Computed values

formula	symmetry	case	method	result
C<sub>4</sub>HfNb<sub>4</sub>W	P-1	-	DFT-HSE06	electronic DOS in a window of about ±0.4 eV centered on the Fermi energy 0.332 states/eV per atom
TaVCo	P4/nbm	-	r2SCAN+rVV10	electronic DOS in a window of about ±0.4 eV centered on the Fermi energy 1.008 states/eV per atom
In<sub>3</sub>Pt<sub>7</sub>	P-1	Ni<sub>Pt</sub> center (site 1 of 4), on 1 of 21 sublattice sites	DFT-PBEsol	electronic DOS in a window of about ±0.4 eV centered on the Fermi energy 0.567 states/eV per atom
S<sub>2</sub>Sc<sub>3</sub>Se	Immm	v<sub>Sc</sub>[0] center (site 2 of 2), simulation box of 30 atoms	r2SCAN+SOC	electronic DOS in a window of about ±0.4 eV centered on the Fermi energy 0.467 states/eV per atom
HfN<sub>5</sub>NbZr<sub>3</sub>	R3m	O<sub>i</sub>[0] center, simulation box of 30 atoms	DFT-r2SCAN	electronic DOS in a window of about ±0.4 eV centered on the Fermi energy 0.294 states/eV per atom
Ag<sub>6</sub>SrZn<sub>6</sub>	C2/m	v<sub>Zn</sub>[0] center (site 1 of 3), simulation box of 26 atoms	optB86b-vdW	electronic DOS in a window of about ±0.4 eV centered on the Fermi energy 0.346 states/eV per atom
AsMgRu	P4/nmm	Co<sub>Ru</sub> center, on 1 of 8 sublattice sites	DFT-HSE06	electronic DOS in a window of about ±0.4 eV centered on the Fermi energy 0.370 states/eV per atom
AlGaSn<sub>2</sub>Te<sub>2</sub>	P2/m	-	r2SCAN+D3(BJ)	electronic DOS in a window of about ±0.4 eV centered on the Fermi energy 0.084 states/eV per atom; polycrystalline shear modulus in the Voigt-Reuss-Hill approximation 15.03 GPa; E<sub>VRH</sub> 37.98 GPa; maximum phonon frequency at Γ (simulation cell) 336.0 1/cm; energy relative to the composition-weighted average of GaSnTe and AlSnTe in their R-3m forms -2.541 meV per atom; ν<sub>VRH</sub> 0.264
Ba<sub>3</sub>O<sub>12</sub>Ta<sub>4</sub>	Im-3m	-	DFT-PBEsol	electronic DOS in a window of about ±0.4 eV centered on the Fermi energy 0.159 states/eV per atom
Pt<sub>2</sub>Se<sub>8</sub>SnTi	P-1	-	DFT (LDA)	electronic DOS in a window of about ±0.4 eV centered on the Fermi energy 0.296 states/eV per atom
NiPd<sub>2</sub>Sc	P4/mmm	Pd<sub>Sc</sub>[0] center, simulation box of 32 atoms	DFT-PBEsol	electronic DOS in a window of about ±0.4 eV centered on the Fermi energy 0.985 states/eV per atom; degree of spin polarisation around E<sub>F</sub> -19.31 %; max. atomic spin moment m<sub>s</sub> 0.318 Bohr magnetons
BiGe<sub>5</sub>La<sub>8</sub>	I-4	-	DFT-HSE06	electronic DOS in a window of about ±0.4 eV centered on the Fermi energy 0.504 states/eV per atom